HSE06 gives brucite Mg(OH)2 [P-3m1] an electronic permittivity of 2.41. Experiment gives it an electronic permittivity of 2.5 (brucite, single crystal, along c, square of measured refractive index).